Calculated properties

formula & system & theory & remark & result \\
\hline
bare C54-phase TiSi$_{2}$(001) & reaction Hf(NMe2)4 → C8H23HfN4* + H* (by C-H scission; Hf(NMe2)4 = tetrakis(dimethylamido)hafnium) at a full inhibitor layer of butylphosphonic acid (bound by BuPO3H2 → PC4H10O3* + H*; 3.8 per nm²), less one molecule per cell,, cell footprint 1.57 nm² & rev-vdW-DF2//r2SCAN+rVV10 & not checked against measurements; the slab has a lower form & saddle-point energy relative to the isolated reactants 0.45 eV; surface reaction barrier starting from the adsorbed state 1.26 eV; inhibitor-induced shift in transition-state energy (inhibited minus uninhibited surface, each at its best site) 2.70 eV; ΔE$_{r}$ for forming the adsorbed products from the non-interacting reactants -0.07 eV \\
amorphous SiO2 with 4.1 OH per nm² & reaction [C5H13O2Si]* + Ru(dmbd)(CO)3 → [C5H13O2Si]Ru(dmbd)(CO)2* + CO (Ru(dmbd)(CO)3 = tricarbonyl(2,3-dimethylbutadiene)ruthenium) at a full inhibitor layer of trimethoxy(propyl)silane (bound by Si(nPr)(OMe)3 + H* → SiC5H13O2* + CH4O; 2.8 per nm²), 1.45 nm² cell & ωB97M-V//r2SCAN+rVV10 & not checked against measurements; one patch of a glass that a learned potential made; the slab has a lower form & saddle-point energy relative to the isolated reactants 1.15 eV; surface reaction barrier starting from the adsorbed state 1.81 eV; ΔE$_{r}$ for forming the adsorbed products from the non-interacting reactants 0.99 eV; ΔE$_{rxn}$ (separated reactants → separated products) 1.09 eV \\
clean Ru(0001) surface & reaction SiH3(NiPr2) → SiH2(NiPr2)* + H* (SiH3(NiPr2) = (diisopropylamino)silane) at a full inhibitor layer of aniline (bound by aniline → C6H6N* + ½ H2; 1.9 per nm²), cell footprint 1.57 nm² & r2SCAN+rVV10 & not checked against measurements & saddle-point energy relative to the isolated reactants -3.37 eV; ΔE$_{r}$ for forming the adsorbed products from the non-interacting reactants -3.51 eV \\
a-Al$_{2}$O$_{3}$ (7.2 OH/nm²) & reaction O-H* + MoO2Cl2 → O-MoO2Cl* + HCl at a full inhibitor layer of hexamethyldisilazane (bound by SiMe3(NHSiMe3) + H* → SiC3H9* + SiC3H11N; 2.7 per nm²), cell footprint 1.11 nm² & rev-vdW-DF2//r2SCAN+rVV10 & not checked against measurements; from a constrained structure, not a true saddle; one patch of a glass that a learned potential made; the products lie above the transition state; the slab has a lower form & saddle-point energy relative to the isolated reactants 0.12 eV \\
clean Mo(110) surface & reaction Ru(tmm)(CO)3 → C7H5O3Ru* + H* (by C-H scission; Ru(tmm)(CO)3 = tricarbonyl(trimethylenemethane)ruthenium) at a full inhibitor layer of butanethiol (bound by BuSH → C4H9S* + ½ H2; 5.9 per nm²), less one molecule per cell,, cell footprint 1.54 nm² & rev-vdW-DF2//r2SCAN+rVV10 & not checked against measurements; an unconfirmed saddle & saddle-point energy relative to the isolated reactants 0.78 eV; surface reaction barrier starting from the adsorbed state 1.13 eV; inhibitor-induced shift in transition-state energy (inhibited minus uninhibited surface, each at its best site) 5.39 eV \\
organosilicate glass (SiCOH) with one methyl group to three Si (modelled as Si30C10O55H30) & reaction Si-CH3 + HF → Si-F + CH4 of one molecule with one Si-CH3 bond, at one 1.83 Å bond picked as typical, with the attacked Si bonded to 3 O and 1 C, and the leaving C to 3 H and 1 Si at angles of 110°, 110° and 112° to the bond & r2SCAN+rVV10 & barely checked against measurements; the glass is a bond-switching model; probably about 0.2 eV too low, to judge by coupled cluster on molecules & energy of the transition state with respect to the separated reactants (free molecule and glass) 1.37 eV; barrier to reaction from the molecule's energetically most favourable state beside the bond 1.83 eV \\
amorphous TiO$_{2}$ network & reaction Ti-O + HF → Ti-F + H-O of one molecule with one Ti-O bond, for cleavage of one 1.88 Å bond selected for a low transition-state energy, where the attacked Ti has 6 O neighbors and the departing O has 3 Ti neighbors, with angles of 94° and 131° to the bond at that O & rev-vdW-DF2 on r2SCAN+rVV10 geometries & barely checked against measurements; a learned potential made the glass; probably about 0.2 eV too low, to judge by coupled cluster on molecules; the search is unsure in glasses with a metal; the attacked bond doesn't fully break; a higher saddle may lie on the way & energy of the transition state with respect to the separated reactants (free molecule and glass) 0.01 eV; barrier to reaction from the molecule's energetically most favourable state beside the bond 0.27 eV \\
amorphous HfO2 with 6.7 OH per nm² & reaction O-H* + HfCl4 → O-HfCl3* + HCl at a full inhibitor layer of butylamine (bound by BuNH2 + OH* → C4H10N* + H2O; 4.2 per nm²), less one molecule per cell,, 1.19 nm² cell & ωB97M-V//r2SCAN+rVV10 & not checked against measurements; an unconfirmed saddle; one patch of a glass that a learned potential made & saddle-point energy relative to the isolated reactants -1.12 eV; surface reaction barrier starting from the adsorbed state 1.14 eV; inhibitor-induced shift in transition-state energy (inhibited minus uninhibited surface, each at its best site) 0.49 eV \\
clean Si(001)-2×1 with a single P atom at the nearest non-bonded equivalent surface site & reaction AsH3(g) → AsH2* + H* (dissociative adsorption) at the two atoms of one dimer (bare Si and bare Si), cell cross-section 2.36 nm² parallel to the surface & rev-vdW-DF2//r2SCAN+rVV10 & r2SCAN+rVV10 missed its lab check on barriers & energy of the transition state above the separated reactants -0.27 eV; reverse activation barrier E$_{a}$(rev) 2.06 eV \\
hydroxylated monoclinic ZrO$_{2}$($\bar{1}$11) with 4.5 bridging OH nm⁻² & reaction [C6H6N]* + Ru(EtCp)2 → EtCp* + [C6H6N]Ru(EtCp)* (Ru(EtCp)2 = bis(ethylcyclopentadienyl)ruthenium) at a full inhibitor layer of aniline (bound by aniline + OH* → C6H6N* + H2O; 2.3 per nm²), cell footprint 1.33 nm² & ωB97M-V//r2SCAN+rVV10 & not checked against measurements; from a constrained structure, not a true saddle & saddle-point energy relative to the isolated reactants 1.06 eV; surface reaction barrier starting from the adsorbed state 2.25 eV \\
clean Cu(111) surface & reaction [C3H7Cl2Si]* + HfCp(NMe2)3 → NMe2* + [C3H7Cl2Si]Hf(C5H5)(NMe2)2* (HfCp(NMe2)3 = (cyclopentadienyl)tris(dimethylamido)hafnium) at a full inhibitor layer of trichloro(propyl)silane (bound by Si(nPr)Cl3 → SiC3H7Cl2* + Cl*; 2.0 per nm²), cell footprint 1.48 nm² & optB88-vdW//r2SCAN+rVV10 & not checked against measurements; an unconfirmed saddle & saddle-point energy relative to the isolated reactants 0.49 eV; surface reaction barrier starting from the adsorbed state 1.54 eV \\
amorphous MoO$_{3}$, OH coverage 4.1 nm⁻² (native MoOx model) & reaction HfCp(NMe2)3 → Hf(C5H5)(NMe2)2* + NMe2* (HfCp(NMe2)3 = (cyclopentadienyl)tris(dimethylamido)hafnium), cell footprint 1.46 nm² & optB88-vdW//r2SCAN+rVV10 & r2SCAN+rVV10 missed its lab check on barriers; a lower path may exist; one patch of a glass that a learned potential made; the path was followed in a higher electronic state & saddle-point energy relative to the isolated reactants -0.90 eV \\
amorphous Si3N4 with 4.3 NH2 and 4.3 NH per nm² & reaction [C5H7O2]* + Mo(NMe2)4 → NMe2* + [C5H7O2]Mo(NMe2)3 (Mo(NMe2)4 = tetrakis(dimethylamido)molybdenum) at a full inhibitor layer of acetylacetone (enol) (bound by Hacac + NH2* → C5H7O2* + NH3; 3.4 per nm²), less one molecule per cell,, 1.16 nm² cell & optB88-vdW//r2SCAN+rVV10 & not checked against measurements; from a constrained structure, not a true saddle; its edge-sharing tetrahedra may be unusually reactive; one patch of a glass that a learned potential made; the slab has a lower form & saddle-point energy relative to the isolated reactants 2.84 eV; surface reaction barrier starting from the adsorbed state 4.10 eV \\
bare W(110) & reaction HfCp(NMe2)3 → C11H22HfN3* + H* (by C-H scission; HfCp(NMe2)3 = (cyclopentadienyl)tris(dimethylamido)hafnium) at a full inhibitor layer of thiophene (bound by thiophene → C4H4S*; 2.7 per nm²), less one molecule per cell,, 1.48 nm² cell & r2SCAN+rVV10 & not checked against measurements; from a constrained structure, not a true saddle; the true top may be higher & saddle-point energy relative to the isolated reactants -0.94 eV; surface reaction barrier starting from the adsorbed state 0.16 eV; inhibitor-induced shift in transition-state energy (inhibited minus uninhibited surface, each at its best site) 2.28 eV \\
amorphous Si$_{52}$N$_{56}$H$_{16}$ (a model of Si-rich SiN:H at 13 at.% H concentration) & reaction Si-H + H2O → Si-OH + H2 of one molecule with one Si-H bond, at one 1.49 Å bond picked for a low transition state, with the attacked Si bonded to 1 H, 2 N and 1 Si, and the leaving H to 1 Si & r2SCAN on r2SCAN+rVV10 geometries & barely checked against measurements; the glass is a bond-switching model; probably about 0.2 eV too low, to judge by coupled cluster on molecules & energy of the transition state with respect to the separated reactants (free molecule and glass) 0.87 eV; barrier to reaction from the molecule's energetically most favourable state beside the bond 0.66 eV \\
organosilicate glass (SiCOH) with CH3/Si = 2/3 (Si$_{27}$C$_{18}$O$_{45}$H$_{54}$ model) & reaction Si-CH3 + HBr → Si-Br + CH4 of one molecule with one Si-CH3 bond, lowest among the bonds of this kind examined & rev-vdW-DF2 on r2SCAN+rVV10 geometries & barely checked against measurements; the glass is a bond-switching model; probably about 0.2 eV too low, to judge by coupled cluster on molecules & energy of the transition state with respect to the separated reactants (free molecule and glass) 1.21 eV \\
amorphous Si$_{2}$N$_{2}$O surface model with NH$_{2}$, OH and NH groups at respective areal densities of 1.7, 3.4 and 3.4 nm⁻² & reaction N-H* + Ge2H6 → N-GeH2(GeH3)* + H2, cell footprint 1.18 nm² & ωB97M-V//r2SCAN+rVV10 with a CCSD(T) cluster correction & r2SCAN+rVV10 missed its lab check on barriers; its edge-sharing tetrahedra may be unusually reactive; one patch of a glass that a learned potential made; the slab has a lower form & saddle-point energy relative to the isolated reactants 1.52 eV \\
amorphous Hf$_{2}$Si$_{2}$O$_{5}$N$_{2}$ network & reaction Hf-N + H2O → Hf-OH + H-N of one molecule with one Hf-N bond, lowest among the bonds of this kind examined & PBE0-D3(BJ) on r2SCAN+rVV10 geometries & barely checked against measurements; a learned potential made the glass; probably about 0.2 eV too low, to judge by coupled cluster on molecules; the search is unsure in glasses with a metal; the attacked bond doesn't fully break & energy of the transition state with respect to the separated reactants (free molecule and glass) -0.57 eV \\
borophosphosilicate glass (Si$_{28}$B$_{6}$P$_{4}$O$_{75}$, B:P:Si = 3:2:14) & reaction B-O + HCl → B-Cl + H-O of one molecule with one B-O bond, attack on B in one BO3 unit, breaking a representative 1.38 Å bond to the O that bridges 1 B and 1 P at 142° & r2SCAN on r2SCAN+rVV10 geometries & barely checked against measurements; the glass is a bond-switching model; probably about 0.2 eV too low, to judge by coupled cluster on molecules & energy of the transition state with respect to the separated reactants (free molecule and glass) 1.72 eV; barrier to reaction from the molecule's energetically most favourable state beside the bond 1.64 eV \\
bare Pt(111) & reaction HfCl4 → HfCl3* + Cl* at a full inhibitor layer of butanethiol (bound by BuSH → C4H9S* + ½ H2; 5.4 per nm²), less one molecule per cell,, 1.67 nm² cell & optB88-vdW//r2SCAN+rVV10 & not checked against measurements; the inhibitors move aside, over an unknown barrier; the top may be a constrained point on the way into the layer & saddle-point energy relative to the isolated reactants -0.86 eV; inhibitor-induced shift in transition-state energy (inhibited minus uninhibited surface, each at its best site) 0.37 eV \\
model native oxide of W: a-WO$_{3}$, 4.1 OH nm⁻² & reaction Ru(tmm)(CO)3 → Ru(tmm)(CO)2* + CO (Ru(tmm)(CO)3 = tricarbonyl(trimethylenemethane)ruthenium) at a full inhibitor layer of butylphosphonic acid (bound by BuPO3H2 + OH* → PC4H10O3* + H2O; 1.4 per nm²), less one molecule per cell,, cell footprint 1.46 nm² & r2SCAN+rVV10 & not checked against measurements; an unconfirmed saddle; one patch of a glass that a learned potential made & saddle-point energy relative to the isolated reactants 0.87 eV; surface reaction barrier starting from the adsorbed state 1.62 eV; inhibitor-induced shift in transition-state energy (inhibited minus uninhibited surface, each at its best site) -0.06 eV \\
SiOₓ glass (x = 1.75, simulated as Si$_{40}$O$_{70}$) & reaction Si-O + H2O → Si-OH + H-O of one molecule with one Si-O bond, local geometry of one site selected for a low transition state: Si–O 1.63 Å, Si–O–Si 137°, 4 O nearest neighbours at the attacked Si, 2 Si at the leaving O & PBE0-D3(BJ) on r2SCAN+rVV10 geometries & barely checked against measurements; the glass is a bond-switching model; probably about 0.2 eV too low, to judge by coupled cluster on molecules & energy of the transition state with respect to the separated reactants (free molecule and glass) 0.40 eV; barrier to reaction from the molecule's energetically most favourable state beside the bond 0.84 eV \\
pristine TiN(100) & reaction [C2H3O2]* + Ru(C6H6)(chd) → [C2H3O2]Ru(C6H6)* + chd (Ru(C6H6)(chd) = (benzene)(1,3-cyclohexadiene)ruthenium) at a full inhibitor layer of acetic acid (bound by AcOH → C2H3O2* + ½ H2; 5.6 per nm²), less one molecule per cell,, cell footprint 1.78 nm² & r2SCAN+rVV10 & not checked against measurements; from a constrained structure, not a true saddle; its electronic state is in doubt & saddle-point energy relative to the isolated reactants 3.19 eV; surface reaction barrier starting from the adsorbed state 4.32 eV \\
amorphous Al3O3N & reaction Al-O + H2O → Al-OH + H-O of one molecule with one Al-O bond, mean over 2 typical bonds & r2SCAN+rVV10 & barely checked against measurements; a learned potential made the glass; probably about 0.2 eV too low, to judge by coupled cluster on molecules; the search is unsure in glasses with a metal; many such bonds gave no path; the molecule may have easier ways to react; at some sites the attacked bond doesn't fully break; at some sites it includes a lasting rearrangement of the glass & energy of the transition state with respect to the separated reactants (free molecule and glass) 1.57 eV \\
Cu$_{2}$O(100) with 5.6 bridging OH/nm² (model of native copper oxide) & reaction O-H* + Hf(NMe2)4 → O-Hf(NMe2)3* + HNMe2 (Hf(NMe2)4 = tetrakis(dimethylamido)hafnium) at a full inhibitor layer of ethanol (bound by EtOH + OH* → C2H5O* + H2O; 5.6 per nm²), less one molecule per cell,, cell footprint 1.43 nm² & rev-vdW-DF2//r2SCAN+rVV10 & not checked against measurements & saddle-point energy relative to the isolated reactants 0.65 eV; surface reaction barrier starting from the adsorbed state 1.21 eV; ΔE$_{r}$ for forming the adsorbed products from the non-interacting reactants 0.24 eV; ΔE$_{rxn}$ (separated reactants → separated products) 0.00 eV \\
amorphous InGaZnO$_{4}$ network & reaction In-O + H2O → In-OH + H-O of one molecule with one In-O bond, one 2.13 Å bond, chosen for its low-lying saddle point, between the attacked In (bonded to 5 O) and the leaving O (bonded to 1 Ga and 2 In, at 94° and 120° to the bond) & r2SCAN+rVV10 & barely checked against measurements; a learned potential made the glass; probably about 0.2 eV too low, to judge by coupled cluster on molecules; the search is unsure in glasses with a metal; the attacked bond doesn't fully break & energy of the transition state with respect to the separated reactants (free molecule and glass) -0.02 eV \\
clean NiSi(010) (Pnma setting, b the shortest axis) & reaction HfCl4 → HfCl3* + Cl* at a full inhibitor layer of aniline (bound by aniline → C6H6N* + H*; 2.7 per nm²), less one molecule per cell,, cell footprint 1.13 nm² & r2SCAN+rVV10 & not checked against measurements; other bonds change too; the slab has a lower form & saddle-point energy relative to the isolated reactants -1.19 eV; surface reaction barrier starting from the adsorbed state 0.18 eV; inhibitor-induced shift in transition-state energy (inhibited minus uninhibited surface, each at its best site) 0.54 eV; ΔE$_{r}$ for forming the adsorbed products from the non-interacting reactants -1.20 eV \\